DFT results

Compound, Case, Theory, Remark, "Ni 2p3/2 BE (vs. EF, one-point calibration to experiment) [eV]"
clean NiSi(010) surface (indexed in Pnma with b as the shortest axis), "surface Ni atom (bonded to 4 Si, and to Zr of the adsorbate; 0.1 Å below the adsorbate-free surface's top heavy atom) beside intact adsorbed Zr(NEtMe)4, surface coverage 0.44 nm⁻²", PBEsol ΔSCF on r2SCAN+rVV10 geometries, "its lab check passed, but had no case like this; the thin slab distorts; the surface is metastable, as it has a lower form; partly dissociated, with a bond stretched by over 18%; its calibration, in a metal, may not carry over", 853.04